DFT results

| formula | functional | height of Zn above the clean surface's top atoms [Å] | displacement of Zn from the lattice site [Å] | distance from Zn to the nearest Cu [Å] | Bader charge of Zn [e] | largest displacement of a host atom [Å] |
|---|---|---|---|---|---|---|
| Zn_Cu defect 1.8 Å below the Cu(100) surface | rev-vdW-DF2 | -1.71 | 0.04 | 2.54 | 0.24 | 0.07 |